Calculated properties

Zr2Si (space group I4/mcm, No. 140), Zr(Si) center / r²SCAN / ΔV_rel, 96-site supercell: 11.4 Å³
gas-phase dissociative ionization e⁻ + AlH2(nPr) → AlH2 + nPr⁺ (rearranged) + 2 e⁻ / B2GP-PLYP-D3(BJ)//ωB97X-D3(BJ) (remark: not checked against measurements) / 0 K thermochemical limit for the reaction: 10.40 eV